Calculated properties

Formula  Case  Method  Mean Al-Si bond length between added atoms and the substrate [Å]  Mean Ru-Si bond length between added atoms and the substrate [Å]
CsCl-type RuAl(110) with one adsorbed Si atom per cell  101 Å² surface cell  DFT-r2SCAN  2.74  2.26